formula	symmetry	system	theory	remark	result
single Zn adatom at a close-packed step of V(110)	-	-	transition-state theory on PBEsol	the same calculation in r2SCAN+rVV10 missed its lab check on barriers	single-path rate of terrace migration by hopping at 25 °C 3.5e+10 s⁻¹
Mo2C	Pbcn	K migration by the vacancy mechanism, on Mo's site, paired with a vacancy of Mo, axes a < c < b	PBEsol on r²SCAN geometries	not checked against measurements; activation energies built on it missed their lab check	E_m along [20-1] 4.75 eV; E_m (3D), upper bound 4.85 eV; highest transition-state energy among the impurity hops, referenced to the ground-state impurity–vacancy complex 3.83 eV
tetragonal α-cristobalite SiO2(101) with single silanols (4.9 per square nanometre) and 2.5 added HF per square nanometre	-	one impact of a neutral 50 eV Ar atom, normal incidence, aimed 0.1 Å from the highest Si atom, on a line passing 0.65 Å from an F 0.4 Å above the top and 0.10 Å from an Si 1.1 Å below the top, slab at 0 K	r²SCAN+rVV10 on r²SCAN geometries	not checked against measurements; a longer run might end differently; an atom too slow to escape was removed all the same; one trajectory, not a mean	ΔE from the pre-impact slab and free projectile to the relaxed slab and everything that left it, at rest 5.08 eV
monoclinic ZrO2	P21/c	N on O's site next to Sc on Zr's site, charge -1, spin 1/2, on the O site with 4 Zr at a mean 2.21 Å, about C1 symmetry, nucleus: Zr with 6 O at 2.09 to 2.25 Å and 1 N at 2.21 Å, 2.21 Å from the atom with the most spin	DD-PBE0 on HSE06 geometries	this charge is never the stable one	net spin within the atom's Voronoi cell -0.008 electrons
non-crystalline Ga-Zn oxide of metal composition Ga:Zn = 2:1	-	O atom (bonded to 2 Ga and 1 Zn; 3.08 Å from the defect) at interstitial H (charge +1; as a hydroxyl; nearest metals Ga at 2.5 Å, Zn at 2.6 Å, Ga at 3.2 Å, Zn at 3.3 Å and Ga at 3.3 Å)	r2SCAN	not checked against measurements; a learned potential made the glass; includes a lasting rearrangement of the glass; without the cell's charged background, about 0.2 eV higher per unit of positive charge; with the core hole its sign may differ	O 1s binding energy shift in the initial-state approximation, relative to the O mean in the pristine film 0.64 eV; initial-state O 1s core-level shift (CLS) from the same atom's binding energy in the pristine structure 0.22 eV
uncovered (0001) face of cobalt	-	surface Co atom (bonded to 9 Co, and to C of the adsorbate; 0.1 Å above the adsorbate-free surface's top heavy atom; one of 3 alike) beside the adsorbed product of the step NMe2* → NMe* + CH3* (earlier: NMe2 is adsorbed alone), coverage = 1.19/nm2	r²SCAN ΔSCF on r²SCAN+rVV10 geometries	its lab check passed, but had no case like this; its calibration, in a metal, may not carry over; the product may have lower forms; about the mean of a spin-split line	Co 2p3/2 binding energy (referenced to the Fermi level, calibrated to one measured line) 778.37 eV
amorphous SrTiO3	-	reaction Ti-O + H2 → Ti-H + H-O of one molecule with one Ti-O bond, at one 1.98 Å bond picked for a low transition state, with the attacked Ti bonded to 5 O, and the leaving O to 3 Ti and 1 Sr at angles of 96°, 107° and 156° to the bond	r²SCAN+rVV10	this method missed its lab check on reaction energies; a learned potential made the glass; other bonds change too; the search is unsure in glasses with a metal; reducing the cations instead may be far more favourable; the attacked bond doesn't fully break	reaction free energy (25 °C, 1 bar of each gas) 0.76 eV; reaction free energy (400 °C, 1 bar of each gas) 1.26 eV; reaction free energy (900 °C, 1 bar of each gas) 1.94 eV
bare Cu(111)	-	band of the bend of CH bonded to two C and Ru (mixed with the C-C stretch of CH bonded to two C and Ru; the highest in wavenumber of 6 such; 2 modes per cell) at the reacting site after the step RuCp2 → Ru(C5H5)* + C5H5*, 0.9 nm² cell	PBEsol	such values missed their lab check in r2SCAN+rVV10; the product may have lower forms	intensity-weighted average harmonic wavenumber 1384 cm^-1
an O vacancy with added H near the interface of orthorhombic HfO2(100) on amorphous SiO2	-	0.7 Å into the orthorhombic HfO2 from interface 1	r2SCAN	one site in one model; the passivant doesn't stay bonded at the defect; the defect moves or rebonds away from this site; its depth differs with its charge; this method missed its lab check	O–H interatomic distance, q = +3 0.969 Å; ω_e of the O-H stretch, charge state +3 3707 cm^-1; anharmonic ν(O-H), q = +3 3533 cm^-1; O-D stretch frequency in the harmonic approximation, charge state +3 2699 cm^-1; anharmonic stretch wavenumber of the O-D bond, charge +3 2606 cm^-1
the gas-phase protolysis TaI5 + CH3SH → Ta(CH3S)I4 + HI	-	-	transition-state theory with Eckart tunneling on PBE0-D3(BJ)//ωB97X-D3(BJ)	the same calculation in ωB97M-V missed its lab check on rates	log₁₀ of the second-order rate constant (cm³ molecule⁻¹ s⁻¹) in the infinite-pressure limit at 100 °C -15.9; log₁₀ of the second-order rate constant (cm³ molecule⁻¹ s⁻¹) in the infinite-pressure limit at 200 °C -15.6; log₁₀ of the second-order rate constant (cm³ molecule⁻¹ s⁻¹) in the infinite-pressure limit at 300 °C -15.4; log₁₀ of the second-order rate constant (cm³ molecule⁻¹ s⁻¹) in the infinite-pressure limit at 400 °C -15.2
reaction CH2C* + O* → CHC* + OH* on the Rh(100) surface	-	-	rev-vdW-DF2	-	d(C–H) at the transition state for the bond being cleaved 1.30 Å; forming H-O bond distance at the TS 1.42 Å; transition-state imaginary-mode wavenumber with immobile slab atoms, sign dropped 1167 cm^-1; net Bader charge of the adsorbate at the transition state -1.08 e; ΔE_ZPE‡ for the forward reaction -0.16 eV
an S vacancy with added O near the interface of amorphous HfO2 on monolayer MoS2	-	1.5 Å into the monolayer MoS2 from interface 1	r²SCAN+rVV10	one site in one model; shallow levels aren't counted	most stable charge state from VBM to CBM of ML MoS2 0.00 e
a-In–Ga–Zn–O with cation ratio In:Ga:Zn = 1:4:1	-	O atom (neighbours Ga at 1.86 Å (which has 5 O), Ga at 1.86 Å (3 O); 3.15 Å from the defect) at an O vacancy (charge 0; the missing O was bonded to 3 Ga; nearest metals Ga at 1.5 Å, Ga at 1.7 Å, Ga at 2.5 Å, Ga at 3.3 Å and Ga at 3.5 Å)	HSE06 ΔSCF on r²SCAN geometries	not checked against measurements; a learned potential made the glass	O 1s core-level binding energy shift relative to the O average in the defect-free film -0.62 eV
an O vacancy near the interface of amorphous Al2O3 on ZnO(11-20)	-	0.5 Å into the ZnO from interface 1, at a site bonded to 1 Al + 3 Zn	HSE06	one site in one model; a metastable level; this method missed its lab check	+1/0 trap level above the valence band edge of amorphous Al2O3 1.65 eV; depth of the (+1/0) defect level below the conduction band edge of amorphous Al2O3 3.78 eV
bare m-HfO2(-111) surface	-	surface O atom (bonded to 2 Hf, and to Ta of the adsorbate; 0.1 Å above the adsorbate-free surface's top heavy atom) beside intact adsorbed Ta(NMe2)5, coverage = 0.76/nm2	r²SCAN ΔSCF on r²SCAN+rVV10 geometries	its lab check passed, but had no case like this; partly dissociated, with a bond stretched by over 18%	E_B(O 1s) (adsorbate-free surface E_vac = 0, calibrated to one experimental line) 535.23 eV; ΔBE(O 1s) vs. the substrate peak -0.25 eV; initial-state O 1s chemical shift referenced to the substrate signal -0.17 eV; final-state (screening) contribution to the O 1s binding energy shift from the substrate line -0.08 eV
gaseous MgPhCl	-	name: chloro(phenyl)magnesium	ωB97M-V//ωB97X-D3(BJ)	not checked against measurements	vertical IE 9.07 eV; IE_ad (rearranged cation structure) 8.30 eV; vertical electron affinity 0.07 eV; adiabatic electron affinity 0.68 eV; anion VDE 1.35 eV
gas-phase dissociation Cr(CO)4(NMe3) → Cr(CO)3(NMe3) + CO	-	-	B2GP-PLYP-D3(BJ)//ωB97X-D3(BJ)	not checked against measurements	bond cleavage energy at 0 K 1.57 eV
uncovered (110) face of molybdenum	-	Si atom (bonded to 3 O and C) of intact adsorbed SiPh(OMe)3, coverage = 0.65/nm2	r²SCAN ΔSCF on r²SCAN+rVV10 geometries	its lab check passed, but had no case like this	Si 2p3/2 binding energy (referenced to the Fermi level, calibrated to one measured line) 102.51 eV
W(110)/wz-Al0.67Sc0.33N(0001)/W(110) heterostructure under short-circuit conditions	-	8 cation planes thick, ordered alloy with zigzag chains of the rarer cation, bcc W strained to fit the film, abrupt single-domain model, polarized from bottom to top, with one N moved from the film's outermost layer into the electrode at the top interface, one per 83 Å², neutral cell, planes counted from the interface that the polarization points away from	r²SCAN+rVV10	not checked against measurements	change in band position relative to the Fermi level in cation plane 7 on introducing the defect -0.29 eV; change in band position relative to the Fermi level in cation plane 8 on introducing the defect -0.27 eV
uncovered (110) face of tungsten	-	band of the skeletal bend at N bonded to two C and two W (mixed with the antisymmetric W-N stretch of N bonded to two C and two W; the 2nd highest in wavenumber of 3 such; one mode per cell) at the reacting site after the step SiMe3(NMe2) → SiMe3* + NMe2*, lateral cell size 1.1 nm²	PBEsol	not checked against measurements; the product may have lower forms	absolute IR intensity A per cell (E-field perpendicular to the surface) 0.0 km/mol
C diffusion along the coincidence interface of Cu(111) with Ta-terminated WC-type TaN(0001)	-	matched at 4:3 surface cells, rotated by 30°, TaN strained by -0.6% and -0.6%	r2SCAN	this method missed its lab check; an idealized interface; some host atoms leave their sites in the lowest form	ΔE_seg (reference: most stable solute site in bulk Cu, negative = segregation favored) -2.02 eV
c-Si	-	Sn-Cu pair (Sn_{Si}–Cu_{i}), spin-polarized, total moment 0 μB at charge state +1 and 1 μB at charge state 0	HSE06	depends on the cell's size; such energies were too low in their lab check	photon energy of vertical emission on electron capture at charge +1, if radiative 0.07 eV; optical ionization energy (vertical) for electron detrapping from charge 0 0.08 eV; vertical emission energy for radiative capture of a hole by the defect in charge state 0 1.06 eV; E_opt (vertical), hole photoionization to the valence band from charge +1 1.07 eV
cubic Y2O3	Ia-3	Cu at the Y position (Cu_{Y}), charge 0, spin 1, on the Y site with 6 O at a mean 2.28 Å, about S6 symmetry, nucleus: O with 1 Cu at 2.13 Å and 3 Y at 2.28 to 2.32 Å, 2.13 Å from the atom with the most spin, mean of 6 alike	r²SCAN on HSE06 geometries	-	C_Q(¹⁷O) -4.79 MHz; net spin within the atom's Voronoi cell 0.168 electrons
uncovered (0001) face of ruthenium	-	gain peak (mostly the C-H stretch of CH bonded to two C and Ru; the lower in wavenumber of 2 such) in the infrared difference spectrum (after less before, reacting groups only, field normal to the surface, 20 cm-1 line width) of the step RuCp2 → Ru(C5H5)* + C5H5*, lateral cell size 1.0 nm²	r²SCAN+rVV10	such values missed their lab check in r2SCAN+rVV10; the product may have lower forms	harm. freq. 3164 cm^-1